Calculated properties

DFT (r2SCAN) gives V_Si + 4 H near the Si4O5N2/Si(001) interface (in the silicon, 1.0 Å away from interface 1) (remark: one site in one model; one charge is only metastable; the same calculation in HSE06 missed its lab check) a (+2/0) charge transition level above the Si VBM of -0.47 eV.

TASK predicts that a Si vacancy near the interface of HfO2 on Si(001) (3.0 Å into the Si from interface 2, the lower (001) face of Si against HfO2, at a site bonded to 4 Si) (remark: one site in one model; one charge is only metastable; the same calculation in HSE06 missed its lab check) has a (-1/-2) charge transition level above the Si VBM of 1.09 eV.

DFT (r2SCAN) gives an O vacancy near the interface of HfO2/SiO2 on Si(001) (model 2) (2.8 Å into the a-SiO2 layer from interface 3, its second interface with HfO2, bonded to 2 Si) (remark: one site in one model; one charge is only metastable; the carrier is trapped on other atoms nearby; its rebonding leaves an atom further out short of a bond; the defect moves or rebonds away from this site; not converged with the cell's size; the same calculation in HSE06 missed its lab check) a (+1/0) charge transition level above the Si VBM of -2.27 eV.

TASK gives interstitial H near the interface of nitrided SiO2 on Si(110) (interface 1, 9.4 Å deep in Si, 2 bonded Si neighbours when charged +1, 1 when charged -1) (remark: one site in one model; its depth differs with its charge; the same calculation in HSE06 missed its lab check) a (+1/-1) charge transition level above the Si VBM of 0.64 eV.

TASK gives interstitial hydrogen near the Si3N4/Si(111) heterointerface (0.8 Å deep in the amorphous Si3N4 measured from interface #2, number of bonds: 1 to N for charge +1 e, 1 to Si for charge -1 e) (remark: one site in one model; the H stays a proton, with its electrons on the stack's own atoms; the same calculation in HSE06 missed its lab check) a (+1/0) charge transition level above the Si VBM of 0.32 eV and a (0/-1) charge transition level above the Si VBM of 0.42 eV.

DFT (r2SCAN) gives interstitial hydrogen near the Al2O3/Si(001) heterointerface (3.7 Å into Si from interface 1, upper Si(001)/Al2O3 interface, 2 Si bonds at q = +1, 1 Si bonds at q = -1) (remark: one site in one model; the same calculation in HSE06 missed its lab check) a (0/-1) charge transition level above the Si VBM of 0.67 eV.

hybrid DFT (HSE06) predicts that interstitial H near the interfaces of Hf0.5Zr0.5O2 over SiO2 on Si(001) (depth 0.7 Å in the amorphous SiO2, from interface 2 (the first interface between SiO2 and Hf0.5Zr0.5O2), 1 O neighbours in charge state +1, 1 Hf in charge state -1) (remark: one site in one model; one charge is only metastable; the H stays a proton, with its electrons on the stack's own atoms; its depth differs with its charge; this method missed its lab check) has a (0/-1) charge transition level above the Si VBM of -1.45 eV, an E_CBM(Si) − ε(0/-1) of 2.58 eV, a (0/-1) charge transition level above the a-SiO2 VBM of 2.08 eV, a trap depth below the conduction band of amorphous SiO2, 0/-1 transition of 5.40 eV, a (0/-1) charge transition level above the a-Hf0.5Zr0.5O2 VBM of 1.65 eV and a trap depth below the conduction band of amorphous Hf0.5Zr0.5O2, 0/-1 transition of 3.66 eV.